At the DFT (r2SCAN) level, Rb3NbF8 (P63mc) shows a formation enthalpy of -3.31 eV atom⁻¹.
At the DFT (r2SCAN) level, V6ZnAl5 (No. 71) shows a formation enthalpy of -0.31 eV atom⁻¹.